Calculated properties

Calculations on an O atom (bonded to 2 In and 2 Zn at 1.95 to 2.26 Å) in indium zinc oxide (amorphous, 5 In per 1 Zn) (defect-free, quenched sample 1) with DFT-r2SCAN (remark: such values missed their lab check; a learned potential made the glass) yield a quadrupole coupling C_Q of ¹⁷O of 3.27 MHz and a field-gradient asymmetry η of 0.66.
Calculations on the gas-phase reaction SiI3N(C(CH3)(NCH3))(CH3) → CH3NC(CH3)NCH2 + SiHI3 with ωB97M(2)//PBE0-D3(BJ) (remark: the same calculation in ωB97M-V missed its lab check on main-group barriers) yield an activation enthalpy at 298 K (one step) of 242.8 kJ/mol.
With ωB97M-V//PBE0-D3(BJ), we obtain for the gas-phase reaction LaCp2(OEt) → LaCp2 + OEt (remark: not checked against measurements) a bond dissociation enthalpy at 298 K of 474.4 kJ/mol, a Gibbs energy of reaction at 298 K and 1 bar of 429 kJ/mol, a Gibbs energy of reaction at 500 K and 1 bar of 396 kJ/mol and a Gibbs energy of reaction at 700 K and 1 bar of 362 kJ/mol.
With r2SCAN + transition-state theory with r2SCAN vibrations, we obtain for ZrSi (Cmcm, No. 63) (0.2 at.% excess Si) (remark: this method missed its lab check on diffusion in compounds; a lower path may exist) a Arrhenius activation energy at 300 °C of the net-transport (not tracer) diffusivity of Zr (along c) of 3.15 eV, a log10 of the net-transport (not tracer) diffusivity of Zr in cm²/s at 100 °C (along c) of -47.9, a log10 of the net-transport (not tracer) diffusivity of Zr in cm²/s at 300 °C (along c) of -33.1, a log10 of the net-transport (not tracer) diffusivity of Zr in cm²/s at 400 °C (along c) of -28.9, a prefactor of the net-transport (not tracer) diffusivity of Zr (along c) of 4e-06 cm²/s and an activation volume of the net-transport (not tracer) diffusivity of Zr (along c) of 1.04 atomic volumes.
With optB88-vdW//r2SCAN+rVV10, we obtain for the reaction HfI4 → HfI3* + I* at a full inhibitor layer of acetylacetone (enol) (bound by Hacac → C5H7O2* + ½ H2; 2.5 per nm²), less one molecule per cell, on clean (0001) facet of Ru (1.57 nm² cell) (remark: not checked against measurements; from a constrained structure, not a true saddle; the inhibitors move aside, over an unknown barrier) a transition-state energy (relative to the separated reactants) of -3.30 eV and a shift of the transition-state energy by the inhibitor (inhibited less uninhibited surface, each at its best site) of 1.34 eV.
With TASK on r2SCAN geometries, we obtain for InGaZnO4 (R3m) with Al on 6.25% of the In sites (7.7×10²⁰ cm⁻³) (crystal with Ga and Zn in separate layers, periodic array of neutral dopants, at the undoped r2SCAN lattice, no spin-orbit coupling) (remark: the same calculation in HSE06 missed its lab check) a calculated change in the band gap on doping (between the host-like band edges) of 0.002 eV.
Calculations on a metal with a share of the trapped electrons at interstitial H (charge -1; with two electrons trapped on metals) in indium gallium oxide (amorphous, 1 In per 1 Ga) with DFT-r2SCAN (remark: such values missed their lab check; a learned potential made the glass; some sites may ionize in a larger cell; most sites include a lasting rearrangement of the glass; most sites are probably less stable than at charge +1) yield a size of the quadrupole coupling C_Q of ⁷¹Ga (mean over 6 sites where that is Ga) of 18.9 MHz, a size of the quadrupole coupling C_Q of ⁷¹Ga (lowest of 6 sites where that is Ga) of 11.1 MHz, a size of the quadrupole coupling C_Q of ⁷¹Ga (highest of 6 sites where that is Ga) of 29.5 MHz and a scatter (1σ) of the size of the quadrupole coupling C_Q of ⁷¹Ga (over 6 sites where that is Ga) of 7.1 MHz.
Calculations on an O vacancy with added NH near the interface of amorphous HfO2 on amorphous In2O3 (0.6 Å into the amorphous In2O3 from interface 1) with HISS (remark: one site in one model; a lower structure may be missing; includes a wider rearrangement of the stack; not checked against measurements) yield a binding energy (positive if bound) relative to a free NH radical (charge +2 before and after) of 2.80 eV.
With r2SCAN with HSE06 band edges + a polaron self-interaction correction, we obtain for Na incorporated on the Al sublattice (Na_Al) in InAl7N8 (Cm, No. 8) (an ordered alloy, on the 2a site with 4 N neighbours at a mean 1.91 Å) (remark: the host's gap may be too narrow) a transition level above valence band (-1/-2) of 2.02 eV and a transition level below conduction band (-1/-2) of 2.51 eV.
Calculations on the reaction WCl5 → WCl4* + Cl* at a full inhibitor layer of bis(dimethylamino)dimethylsilane (bound by SiMe2(NMe2)2 → SiC4H12N* + C2H6N*; 1.1 per nm²), less one molecule per cell, on clean TiN(100) (1.78 nm² cell) with r2SCAN+rVV10 (remark: its electronic state is in doubt) yield a reacting W-Cl distance at the transition state of 3.36 Å and a reacting Cl-Ti distance at the transition state of 2.52 Å.
Calculations on a Ga atom (bonded to 5 O; 2.60 Å from the defect) at interstitial H (charge +1; as a hydroxyl; nearest metals Ga at 2.4 Å, Ga at 2.5 Å, Ga at 2.6 Å, Ga at 2.6 Å and In at 2.7 Å) in amorphous In-Ga-Zn-O (In:Ga:Zn = 1:4:1) with LAK on r2SCAN geometries (remark: such values missed their lab check; a learned potential made the glass) yield a quadrupole coupling C_Q of ⁷¹Ga of 7.6 MHz.
Calculations on a vacancy of Al next to a vacancy of N in wurtzite AlN (P63mc) (in its lowest form at each charge) with DFT-r2SCAN (remark: not checked against measurements) yield a lowest principal value of the elastic dipole (positive if it expands the crystal) (charge -2, Fermi level at the valence band top) of -12.9 eV, a middle principal value of the elastic dipole (positive if it expands the crystal) (charge -2, Fermi level at the valence band top) of 9.1 eV and a highest principal value of the elastic dipole (positive if it expands the crystal) (charge -2, Fermi level at the valence band top) of 12.2 eV.
Calculations on Al-substituted polar orthorhombic Hf0.5Zr0.5O2 with Al on 18.8% of cation sites and 4.69% of the O sites vacant to compensate it (stress-free, one quasi-random Hf13Zr13Al6O61 cell, single domain, axis 1 the long one and 3 along the polarization as counted from fluorite) with DFT-PBEsol (remark: not checked against measurements) yield a piezoelectric constant e33 of -1.42 C/m², a piezoelectric constant e31 of -0.68 C/m², a piezoelectric constant e32 of -0.88 C/m², a piezoelectric constant e15 of -0.01 C/m² and a piezoelectric constant e24 of 0.46 C/m².
With ωB97M-V/C-PCM//B3LYP-D4, we obtain for Ga-P bond breaking by HCl(aq) in GaP modeled as a Ga(OH)2(H2O)-PH2 cluster (3 further explicit waters, etchant at 1 mol/L, its parts already together, a path on which the metal first binds the new group) (remark: this method missed its lab check; includes the metal's uptake of water; the metal may hold too few waters) a Gibbs energy of the reactant complex relative to the separated reactants (25 °C) of -44.8 kJ/mol, a Gibbs energy of the first intermediate relative to the separated reactants (with the bond whole and a new group other than water on the metal, 25 °C) of -68.9 kJ/mol, a Gibbs energy of the second transition state relative to the separated reactants (3 H transfers, 25 °C) of 3.8 kJ/mol, a Gibbs energy of the second intermediate relative to the separated reactants (with the bond whole and a new group other than water on the metal, 25 °C) of -48.3 kJ/mol and a Gibbs energy of the product complex relative to the separated reactants (25 °C) of -50.1 kJ/mol.
With DFT-r2SCAN, we obtain for chlorine substituting for oxygen in amorphous indium gallium zinc oxide (In:Ga:Zn = 3:1:1) (charge -1, as a chloride ion, with two electrons trapped near it, with Cl bonded to Zn at 2.35 Å, In at 2.77 Å, In at 2.96 Å) (remark: a learned potential made the glass; the ion has left its site, so it's more like an interstitial near a neutral vacancy; in a larger cell the conduction band may take its electrons) a highest harmonic wavenumber of the defect's atoms, with the host held of 275 cm-1 and a Bader charge of that Cl of -0.70 e.
Calculations on the gas-phase reaction RuF6 + H2 → RuHF5 + HF with PBE0-D3(BJ) (remark: not checked against measurements; a species has a lower, rearranged form) yield a reaction enthalpy at 298 K of -41.3 kJ/mol and a reaction entropy at 298 K and 1 bar of 50 J/(mol K).